Simulation summary

crystal & space group & functional & result \\
\hline
Rb$_2$Li$_2$HfSe$_4$ & #21 & r2SCAN & decomposition energy (negative if stable) 17 meV per atom \\
ZrO$_2$ & #11 & r²SCAN+rVV10 & decomposition energy (negative if stable) 20 meV per atom \\
PdPS & P21/c & r2SCAN & decomposition energy (negative if stable) 33 meV per atom \\
ScFeZnGa$_4$ & #123 & r2SCAN & decomposition energy (negative if stable) 6 meV per atom; DOS at E$_F$ 0.42 per eV per atom \\
Ac$_2$ZnGeO$_6$ & #225 & r2SCAN & decomposition energy (negative if stable) 14 meV per atom \\
WB2Se2S2 & P3m1 & rev-vdW-DF2 & decomposition energy (negative if stable) 47 meV per atom \\
LiSrH$_2$I & #107 & r2SCAN & decomposition energy (negative if stable) 98 meV per atom \\
Hg$_3$In$_2$Se$_5$I$_2$ & #1 & r²SCAN+rVV10 & decomposition energy (negative if stable) 24 meV per atom \\